tetragonal Al2Se5 (I4/m, no. 87), uniaxial strain ε = +2% along [100]
functional: GGA-PBEsol
εs: 19.9